Computed values

silylation channel of the gas-phase CoCl$_2$ + SiH$_2$Cl$_2$ reaction leading to Co(SiHCl$_2$)Cl + HCl / ωB97X-D3(BJ) / H-Cl distance (new bond in the second product): 1.28 Å / H-Cl Mayer bond order (new bond in the second product): 0.99
the reaction SiH2Br2* → SiH2Br* + Br* on Si-terminated HfSi(210) (axes b < c < a) / r2SCAN+rVV10//rev-vdW-DF2 (remark: not checked against measurements) / reaction energy (each species adsorbed separately): -0.51 eV
amorphous Ga-Zn mixed oxide with a molar Ga-to-Zn ratio of 1:5, Ga atom (bonded to 4 O; 3.43 Å from the defect) (the lower in coupling of 2 such) at interstitial H (charge -1; as a hydroxyl; nearest metals Ga at 2.3 Å, Zn at 2.6 Å, Zn at 2.7 Å, Ga at 2.7 Å and Ga at 3.4 Å) / DFT-r2SCAN (remark: such values missed their lab check; a learned potential made the glass; metals trap two of the electrons, and in HSE06 such forms are almost never as stable as charge +1; the sign means little, as η is near 1) / quadrupole coupling C_Q of ⁷¹Ga: 11.2 MHz / field-gradient asymmetry η: 1
InAl3P4 [P-43m], interstitial C, an ordered alloy, with the pure elements as reservoirs / DFT-HSE06 (remark: a lower state may be missing; not checked against measurements) / formation energy with Fermi level in mid gap: 4.24 eV / most stable charge with Fermi level in mid gap: 1 e / formation energy with Fermi level at valence band top (charge +2): 2.87 eV / formation energy with Fermi level at valence band top (charge +1): 3.04 eV / formation energy with Fermi level at valence band top (charge 0): 4.39 eV / formation energy with Fermi level at valence band top (charge -1): 6.13 eV
third transition state in the aqueous cleavage of the Si-Si bond of SiF3-SiF3 (a cluster model of silicon) by HF, 3 further explicit waters, etchant at 1 mol/L, associative path; at this point: Si-O forms and H transfer / ωB97M-V/SMD//B3LYP-D4 / intrinsic atomic orbital charge on the central Si: 2.17 e / intrinsic atomic orbital charge on the leaving Si: 1.26 e / Si-O Wiberg bond order (forming bond): 0.09
W$_2$N (ditungsten nitride) [I4$_1$/amd], unsupported (101) film with a thickness of 1.13 nm, made, 18-atomic-layer slab, W-terminated on both sides, each cut 0.94 Å above the next N/W layer, transport along [010] at 300 K / DFT-r2SCAN (remark: not checked against measurements; magnetic here, unlike the bulk, perhaps spuriously; functionals differ widely on its moments) / ballistic conductance per width: 6.32 G₀/nm / ballistic conductance per cross-sectional area: 0.433 ×10¹⁵ S/m² / ratio to the bulk's ballistic conductance per area: 0.493 / ratio to the bulk's conductivity (at the same constant relaxation time): 0.309 / share of the ballistic conductance in the majority spin channel: 47 %
rutile GeO$_2$ (P42/mnm) containing 7.5×10²⁰ cm⁻³ substitutional Mo on Ge sites (2.08% site fraction), neutral dopants arranged periodically, fixed undoped r2SCAN cell, without spin-orbit interaction / TASK on r2SCAN geometries (remark: not checked against measurements) / mean energy of the second-lowest minority-spin Mo d level in the conduction band (above the valence band edge): 4.74 eV / bottom of the second-lowest minority-spin Mo d level in the conduction band (above the valence band edge): 4.72 eV / top of the second-lowest minority-spin Mo d level in the conduction band (above the valence band edge): 4.75 eV / filling of the second-lowest minority-spin Mo d level in the conduction band: 0.0 % / share on Mo of the second-lowest minority-spin Mo d level in the conduction band: 68 %
Ir_3 cluster on fluorinated α-Al$_2$O$_3$(0001) (15.3 bridging F/nm²), lowest-energy non-flat-lying structure / r2SCAN+rVV10 / shortest Ir-Ir distance within the cluster: 2.33 Å / shortest distance to a surface F atom: 2.55 Å / net Bader charge on the cluster: 0.02 e / net Hirshfeld spin moment on the cluster: 2.9 μB / adhesion energy against the free cluster frozen in this shape (positive if bound): 0.59 eV
2×1-reconstructed 3C-SiC(001) surface, otherwise fully H-terminated, reaction C2H2(g) → C2H2* (addition to dangling bonds; one C atom bonds to the bare site) at a bare Si atom, with an H-terminated Si neighbour, 1.52 nm² supercell / RPBE//r2SCAN+rVV10 (remark: r2SCAN+rVV10 missed its lab check on barriers) / activation barrier (from the adsorbed state): 0.21 eV / transition-state energy (relative to the separated reactants): 0.30 eV / reverse barrier: 0.76 eV / overall barrier (largest rise from any state to a later one): 0.30 eV
amorphous InGaZnO$_4$ with 6.9 OH/nm², band of the O-H stretch of OH bonded to Ga and In (one mode per cell) at the reacting site after the step O-H* + O-AlCl2* → (O)2AlCl* + HCl (earlier: AlCl3 monomer binds at O-H and loses Cl as HCl), A$_{cell}$ = 1.2 nm² / DFT-PBEsol (remark: one small patch, and a learned potential made the glass; other bonds also changed, which the equation doesn't show; the product may have lower forms) / mean length of the stretching bonds: 0.973 Å
Co grain-boundary diffusion in fcc Rh along the Σ5 (210)[001] symmetric tilt boundary / DFT-PBEsol (remark: the same calculation in r2SCAN missed its lab check) / migration barrier of the pair of substitutional Co and a vacancy on Rh sites (along [001]): 1.37 eV / migration barrier of the pair of substitutional Co and a vacancy on Rh sites (along [1-20]): 1.72 eV / migration barrier of the Co interstitial or interstitialcy (along [001]): 1.41 eV / migration barrier of the Co interstitial or interstitialcy (along [1-20]): 2.05 eV
gaseous Se(NH2)2, name: diamidoselenium / binary-encounter-Bethe (BEB) theory on G0W0 levels//ωB97X-D3(BJ) (remark: not checked against measurements) / electron energy at the peak of the ionization cross section: 68 eV
Si(111), with one OH on each top Si atom, ordered monolayer of the aminosilane C10H17NSi (O-H* + R-SiMe2(NMe2) → O-SiMe2R* + HNMe2, R = phenyl), grafting density 3.13 molecules/nm², 2 per simulation cell / rev-vdW-DF2 (remark: not checked against measurements; includes a rearrangement of the surface) / reaction energy per molecule (from the uncoated surface and the gas, negative if favourable): -0.61 eV / reaction energy per area (from the uncoated surface and the gas, negative if favourable): -1.9 eV/nm²
shorted capacitor of (0001)-oriented wurtzite-type GaN with (001)-oriented, MoO$_2$-terminated SrMoO$_3$ electrodes, 8-cation-plane slab, perovskite SrMoO$_3$ (cubic phase) strained in plane to fit the ferroelectric, abrupt interfaces, no domain walls / r2SCAN+rVV10 (remark: not checked against measurements) / lower principal strain of the electrode to fit the film (positive if tensile): -2.1 % / higher principal strain of the electrode to fit the film (positive if tensile): 1.7 %
adsorbate-free rutile-type SnO$_2$(110), ordered monolayer of the phosphonic acid C6H2F5O3P (R-PO(OH)2 → RPO3H* + H*, R = pentafluorophenyl, H* on a surface anion), grafting density 1.86 molecules/nm², 2 per simulation cell / rev-vdW-DF2 (remark: this kind of calculation missed its lab check; sensitive to the slab's thickness; protons moved, so the layer isn't quite the equation's product) / monolayer thickness (from the uncoated surface's top atom to the molecules', not counting H): 5.9 Å
monoclinic gallia, S$_{\mathrm{O}}$–C$_{\mathrm{O}}$ complex, charge +1, spin 1/2, on the O site with 3 Ga at a mean 1.91 Å and the O site with 3 Ga at a mean 1.91 Å, about C1 symmetry, nucleus: S with 1 C at 1.75 Å and 2 Ga at 2.23 to 2.35 Å, part of the defect, 1.75 Å from the atom with the most spin / DFT-HSE06 (remark: this charge is never the stable one; the isotropic part lacks core polarization) / isotropic ³³S hyperfine coupling a: -1.41 MHz / axial ³³S hyperfine coupling b (A∥ = a + 2b): 11.2 MHz
a Si dangling bond (backed by two O and one Si) with added S near the interface of SiO2 on Si(001) (model 2), 0.9 Å into the amorphous SiO2 from interface 1 / HISS (remark: one site in one model; the defect moves or rebonds away from this site; the site was built around H, so may be tight; a lower structure may be missing; the passivant also bonds to other atoms; includes a wider rearrangement of the stack; its rebonding leaves an atom further out short of a bond; not checked against measurements) / binding energy (positive if bound) relative to a free S atom (Fermi level at the VBM of Si): 1.86 eV
HBr adsorbate on a Si/Ti-terminated (131) slab of C54-type TiSi$_2$ (bulk axes a < b < c) / r2SCAN+rVV10//rev-vdW-DF2 (remark: the same calculation in rev-vdW-DF2 missed its lab check; some starts fell apart, so it may be short-lived) / adsorption energy (negative if bound): -0.73 eV
NbC (niobium(IV) carbide) [Fm$\bar{3}$m], chlorine trapped by the niobium vacancy, Cl coordinated by 5 Nb and 9 C, host C displaced from the lattice sites / DFT-r2SCAN (remark: not checked against measurements; the small cell strains the interstitial, raising its energy) / binding energy of interstitial Cl to the vacancy (positive if they attract, without zero-point energy): 5.06 eV / binding energy of interstitial Cl to the vacancy (positive if they attract, with zero-point energy): 5.06 eV
cleavage of the Si–C bond in Si(OSiH$_3$)$_2$(OH)-CH$_3$, a molecular model of low-k organosilicate glass, by aqueous H$_3$PO$_4$, 3 additional explicit waters, etchant concentration 1 mol/L, associative mechanism, alternative to the lowest-energy path located / LC-ωPBE-D3(BJ)/SMD//B3LYP-D4 (remark: this method missed its lab check) / Gibbs energy barrier at 25 °C (largest rise from the reactants or any minimum reached first): 190.2 kJ/mol
amorphous Ga-Zn mixed oxide with a molar Ga-to-Zn ratio of 5:1, Ga atom (neighbours O at 1.79, 1.83 and 1.83 Å; H at 1.59 Å; nearest metal Ga at 3.08 Å; 1.59 Å from the defect) at an O vacancy with two H 2.7 and 4.2 Å away (charge +2; as one H on metal and a hydroxyl; the missing O was bonded to 3 Ga; the metals nearest to the vacant site are Ga at 2.0 Å, Ga at 2.1 Å, Ga at 2.4 Å, Ga at 2.8 Å and Ga at 3.4 Å) / LAK on r2SCAN geometries (remark: such values missed their lab check; a learned potential made the glass) / quadrupole coupling C_Q of ⁷¹Ga: 13.4 MHz / field-gradient asymmetry η: 0.49
bare Ru(0001) surface, band of the antisymmetric C-H stretch of CH3 bonded to N (the 2nd highest in wavenumber of 3 such; 7 modes per cell) at the reacting site after the step Ta(NMe2)5 → Ta(NMe2)4* + NMe2*, A$_{cell}$ = 1.0 nm² / DFT-PBEsol (remark: another conformer than in r2SCAN+rVV10; the product may have lower forms) / mean length of the stretching bonds: 1.111 Å
wurtzite aluminium nitride, Mo$_{\mathrm{Al}}$, charge 0, spin 1/2, about Cs symmetry, nucleus: Al with 4 N at 1.86 to 1.90 Å, 3.23 Å from the atom with the most spin, mean of 2 alike / DFT-HSE06 (remark: the ground state is unsure) / quadrupole coupling eQVzz/h of ²⁷Al: -1.77 MHz / field-gradient asymmetry η: 0.77 / net spin on the atom (in its Voronoi cell): 0.001 electrons / net s spin on the atom (in its PAW sphere): 0.001 electrons / net p spin on the atom (in its PAW sphere): 0.001 electrons
zinc blende gallium(III) antimonide, Hf$_{\mathrm{Ga}}$, +1 charge state, 1 × 10²⁰ defects per cm³, excluding phonon scattering by free carriers / PBEsol (partly with r2SCAN force constants) + T-matrix and Boltzmann transport (remark: the same calculation in r2SCAN missed its lab check on dopants that give free carriers; the defect's scattering is probably a little low; the host's gap nearly or wholly closes in this functional) / lattice thermal conductivity at 300 K (with only the defect's force-constant change): 12.5 W/(m K)
bcc Mo Σ13 (510)[001] symmetric tilt grain boundary containing Pt, 1 solute atom per 0.76 nm² / DFT-PBEsol (remark: only its sign in r2SCAN was checked against measurements) / Rice-Wang change in the work of separation per solute atom (negative if embrittling) (solute at its most stable site on either fracture surface): -0.99 eV
bare Ge(100) p(2×2) surface with tilted dimers, C atom (in C2H6N; bonded to 3 H and N; one of 2 alike) of the adsorbed product of the step SiH(NMe2)3 → SiH(NMe2)2* + NMe2*, coverage = 0.78/nm2 / r2SCAN+rVV10 (remark: the product may have lower forms) / shortest bond length C-H: 1.09 Å / longest bond length C-H: 1.10 Å / bond length C-N: 1.45 Å / height above the adsorbate-free surface's top heavy atom: 2.4 Å
amorphous InGaZnO_x (In/Ga/Zn molar ratio 1/4/1), In atom (neighbours O at 2.05, 2.11, 2.12, 2.16 and 2.19 Å; nearest metal Zn at 2.91 Å), quenched structure 8, no defects / DFT-r2SCAN (remark: not checked against measurements; a learned potential made the glass) / initial-state In 1s binding-energy shift (relative to its element's mean in the defect-free film): -0.35 eV
cubic boron monophosphide, Gd$_{\mathrm{B}}$, chemical potentials referenced to the elemental phases / DFT-HSE06 (remark: not converged with the cell's size; the guest's 4f shell is frozen; not checked against measurements) / formation energy with Fermi level in mid gap: 5.68 eV / most stable charge with Fermi level in mid gap: 0.00 e / formation energy with Fermi level at valence band top (charge +1): 5.29 eV / formation energy with Fermi level at valence band top (charge 0): 5.68 eV
gaseous MnCp(CO)(N2), name: carbonyl(cyclopentadienyl)(dinitrogen)manganese / ωB97M-V//ωB97X-D3(BJ) (remark: a ground state's spin is unsure) / ground-state spin multiplicity: 3
O vacancy plus F close to the interface between monoclinic-phase HfO$_2$(001) and amorphous SiO$_2$, located in the monoclinic-phase HfO$_2$, 0.8 Å off interface #2 / DFT-r2SCAN (remark: one site in one model; shallow levels aren't counted; includes a wider rearrangement of the stack) / stable charge with the Fermi level at the VBM of monoclinic HfO2: 1 e / stable charge with the Fermi level at the CBM of monoclinic HfO2: -1 e
polar orthorhombic (Pca21) ZrO2 with Ga on 6.25% of the cation sites and compensating vacancies on 1.56% of the O sites, (001) film at -2% biaxial strain, one quasi-random Zr30Ga2O63 cell, uniform polarization reversal with the polar and spacer layers swapping roles / r2SCAN+rVV10 (remark: not checked against measurements; probably an upper bound) / switching barrier: 37.2 meV per formula unit
amorphous InGaZnO_x (In/Ga/Zn molar ratio 2/1/3), Zn atom (bonded to 4 O at 1.95 to 2.07 Å), quenched structure 3, no defects / r2SCAN with semicore states (remark: such values missed their lab check; a learned potential made the glass) / quadrupole coupling C_Q of ⁶⁷Zn: 25.5 MHz